DFT results

Task: estimate the DFT (LDA) result for MoP in Fm$\bar{3}$m (remark: doubtful: it includes the strain energy of another functional's geometry).
Answer: total energy with respect to the WC structure type 699.9 meV/atom